formula; symmetry; system; functional; remark; result; measured
AgCu8Sn3; C2; neutral Ag-on-Sn antisite (next to 12 Cu), 48-atom cell, from the pure elements; GGA-PBEsol; doubtful; defect formation energy 0.23 eV; -
tetragonal SrNi4P2; P4_2/mnm; (001) surface, film 8.7 angstroms in thickness; vdW-DF3-opt2; doubtful: it includes the strain energy of another functional's geometry; surface energy 1.58 J/m2; -
tetragonal Ag2HgBr4; I-4; -; PBEsol0; -; computed band gap 3.02 eV; -
tetragonal AgCdHgBSe4; I-4; -; GGA-PBEsol; -; energy of formation -0.20 eV/atom; -
tetragonal Hf5SnSb2; I4/mcm; (101) surface, film 10.0 angstroms in thickness; vdW-DF-C09; -; density of states within about 0.2 eV of the Fermi level 0.850 states/eV per atom; -
Ba3HfFe2O9; P-3m1; neutral O interstitial, 30-atom cell, from the pure elements; r²SCAN; doubtful: two programs disagree under PBEsol; defect formation energy 1.27 eV; -
LiMgH3; R-3; -; GGA-PBEsol; -; volume 9.4 Å³/atom; -
rhombohedral IrCo2AgAl4; R-3m; (11-20) surface, film 6.3 angstroms in thickness; HSE; -; work function 4.92 eV; -
triclinic CsVS3; P-1; Ba on the Cs site, 25% Ba doping; HSE12s; doubtful: the run may have ended in a false, metastable or unconverged electronic or spin state; "net spin moment of the cell 1 μB; largest spin moment on one atom 1.722 μB"; -
orthorhombic Co3IrAl4; Pmmm; -; r²SCAN; -; elastic Debye temperature 580.3 K; -
tetragonal Ir4CuAl5; P4/mmm; (110) surface, film 8.4 angstroms in thickness; HISS; -; work function 5.15 eV; -
Ni6ZnAl8; R-3; -; r2SCAN+rVV10; doubtful; density of states within about 0.4 eV of the Fermi level 0.319 states/eV per atom; -
tetragonal Pd7AlGe2; I4/mmm; (100) surface, film 8.0 angstroms in thickness; GGA-PBEsol; -; surface energy 1.50 J/m2; -
monoclinic ordered InAs0.4Sb0.6; C2/m; (110) surface, film 7.8 angstroms in thickness; HSE; -; computed band gap 0.00 eV; "bulk InAs0.4Sb0.6 (alloy, F-43m): optical gap 0.1 eV (298 K, approximate composition of gap minimum; may be raised by Moss-Burstein shift, optical absorption)"
InAl2NAs2; I-4m2; neutral N vacancy, 30-atom cell; r²SCAN; doubtful: the moment doesn't fit the electron count, so bands are partly filled on this k-mesh; "net spin moment of the cell 0.630 μB; largest spin moment on one atom 0.028 μB"; -
triclinic Ta2WSnS8; P1; P on the S site (site 4 of 8), substitution level 1/16; optB88-vdW; -; density of states within about 0.4 eV of the Fermi level 0.321 states/eV per atom; -
cubic ScFeIrRh; F-43m; -; r²SCAN; -; "elastic constant C12 146.1 GPa; elastic constant C44 91.37 GPa; largest spin moment on one atom 3.485 μB; Poisson's ratio (Hill average) 0.316; longitudinal speed of sound in a polycrystal 5.187 km/s; transverse speed of sound in a polycrystal 2.691 km/s"; -
GeSiCSn; Pm; -; HSE; -; density of states within about 0.4 eV of the Fermi level 0.104 states/eV per atom; -
tetragonal Ga2AlNP2; I-4m2; (100) surface, film 5.5 angstroms in thickness; r2SCAN+D3(BJ); -; surface energy 1.22 J/m2; -
orthorhombic Ni2Pd2Cu; Cmcm; -; EAM (force field); -; "transverse speed of sound in a polycrystal 2.042 km/s; elastic Debye temperature 292.1 K"; -
MoFe4Rh; F-43m; -; GGA-PBEsol; doubtful; net moment 0.97 μB/atom; -
tetragonal ordered Ba0.5Sr0.5LaTi2O6; I4/mmm; -; SevenNet-0 (machine-learned potential); -; volume 12.6 Å³/atom; -
Ti2AlC MAX phase; P6_3/mmc; W on the Ti site, substitution level 1/16; HSE; -; density of states within about 0.4 eV of the Fermi level 0.286 states/eV per atom; -
orthorhombic Al25Te2P27; Imm2; intermediate pair; r²SCAN; doubtful; interaction energy of the pair (negative for attraction) -0.251 eV; -